Computed values

Calculations on InGeSe3 (R-3, rhombohedral) with r2SCAN+rVV10 yield a computed Kane energy of the transition across the least direct gap of 0.00 eV and a computed height of the onset of absorption above the band gap of 0.64 eV.
Calculations on RbCd4As3 (P4/mmm, tetragonal) with r2SCAN+rVV10 yield a computed Kane energy of the transition across the least direct gap of 3.18 eV and a computed height of the onset of absorption above the band gap of 0.20 eV.
Calculations on Re2Se3S (P-1, triclinic) (gap: HSE06, wavelength: 589, thickness: 500) with r2SCAN+rVV10 yield a computed Kane energy of the transition across the least direct gap of 0.20 eV.
With r2SCAN+rVV10, we obtain for MgInCl3 (Pnma, orthorhombic) (gap: G0W0, wavelength: 230, thickness: 500) a computed Kane energy of the transition across the least direct gap of 1.44 eV.
Calculations on CdSb2Br2 (R-3m, rhombohedral) with r2SCAN yield a computed Kane energy of the transition across the least direct gap of 2.61 eV and a computed height of the onset of absorption above the band gap of 0.28 eV.
With r2SCAN+rVV10, we obtain for Li3PO2S2 (P2_1/c, monoclinic) (gap: G0W0, wavelength: 237, thickness: 500) a computed Kane energy of the transition across the least direct gap of 0.16 eV.
With r2SCAN, we obtain for Ruddlesden-Popper barium orthoplumbate (I4/mmm, tetragonal) a computed Kane energy of the transition across the least direct gap of 0.76 eV.
With r2SCAN, we obtain for LiCuO (I4/mmm, tetragonal) a computed Kane energy of the transition across the least direct gap of 1.52 eV.
With r2SCAN, we obtain for HfTi2O3N2 (Cmcm, orthorhombic) a computed Kane energy of the transition across the least direct gap of 1.43 eV.
Calculations on Ba2HfSbO6 (Cmmm, orthorhombic) (gap: HSE06, wavelength: 589, thickness: 500) with r2SCAN yield a computed Kane energy of the transition across the least direct gap of 1.78 eV.
Calculations on Y3HgInBr12 (C2, monoclinic) with r2SCAN+rVV10 yield a computed Kane energy of the transition across the least direct gap of 0.00 eV.
With r2SCAN+D4, we obtain for GeAsSe (Cmc2_1, orthorhombic) a computed Kane energy of the transition across the least direct gap of 0.15 eV.
Calculations on InGaS2 (R3m, rhombohedral) with r2SCAN yield a computed Kane energy of the transition across the least direct gap of 2.36 eV and a computed height of the onset of absorption above the band gap of 0.48 eV.
Calculations on ZrNCl (R-3m) with r2SCAN+rVV10 yield a computed Kane energy of the transition across the least direct gap of 0.03 eV.
Calculations on K2TiS3 (Cmcm) with r2SCAN+rVV10 yield a computed Kane energy of the transition across the least direct gap of 0.61 eV and a computed height of the onset of absorption above the band gap of 0.03 eV.
Calculations on CsAgSnF6 (P312, trigonal) with r2SCAN yield a computed Kane energy of the transition across the least direct gap of 0.02 eV.
With r2SCAN+rVV10, we obtain for ZnP2S3 (P-1, triclinic) a computed Kane energy of the transition across the least direct gap of 2.84 eV.
With r2SCAN+rVV10, we obtain for gallium arsenate (P2_1/c, monoclinic) a computed Kane energy of the transition across the least direct gap of 0.00 eV.
Calculations on Zn4SbPI2 (I-4, tetragonal) (gap: G0W0, wavelength: 1550, thickness: 500) with r2SCAN+rVV10 yield a computed Kane energy of the transition across the least direct gap of 6.74 eV.
With r2SCAN+rVV10, we obtain for Be(OH)F (Pna2_1, orthorhombic) (gap: G0W0, wavelength: 157, thickness: 500) a computed Kane energy of the transition across the least direct gap of 1.60 eV.
Calculations on ScGaOBr2 (Cmcm, orthorhombic) with r2SCAN+rVV10 yield a computed Kane energy of the transition across the least direct gap of 1.50 eV.
With r2SCAN+rVV10, we obtain for RbNaSe2 (P6_3/mmc, hexagonal) a computed Kane energy of the transition across the least direct gap of 0.57 eV.
Calculations on Cs3Na2LiSb2 (P63/mmc) (gap: HSE06, wavelength: 589, thickness: 50) with r2SCAN yield a computed Kane energy of the transition across the least direct gap of 0.00 eV.
Calculations on Na3Cu3As2 (R-3m) with r2SCAN yield a computed Kane energy of the transition across the least direct gap of 3.69 eV.
With r2SCAN+rVV10, we obtain for InGeSe (R-3m) a computed Kane energy of the transition across the least direct gap of 2.85 eV and a computed height of the onset of absorption above the band gap of 0.47 eV.
Calculations on Rb2MgCdSb2 (P-6m2, hexagonal) with r2SCAN+rVV10 yield a computed Kane energy of the transition across the least direct gap of 10.53 eV.
With r2SCAN+rVV10, we obtain for BaHfN2 (P4/nmm) a computed Kane energy of the transition across the least direct gap of 2.20 eV.
With r2SCAN, we obtain for CaGa2AsH2 (P1, triclinic) a computed Kane energy of the transition across the least direct gap of 6.05 eV and a computed height of the onset of absorption above the band gap of 0.14 eV.
With r2SCAN+rVV10, we obtain for La2Si4CN6 (Pnma, orthorhombic) a computed Kane energy of the transition across the least direct gap of 0.00 eV.
Calculations on CuP4S3I (P-1, triclinic) with r2SCAN+rVV10 yield a computed Kane energy of the transition across the least direct gap of 0.10 eV.
With r2SCAN, we obtain for Ruddlesden–Popper Ba3Zr2O7 a computed Kane energy of the transition across the least direct gap of 0.00 eV.
Calculations on Li2Sr2As2Te (R-3m, rhombohedral) (gap: HSE06, wavelength: 589, thickness: 500) with PBE yield a computed Kane energy of the transition across the least direct gap of 0.56 eV.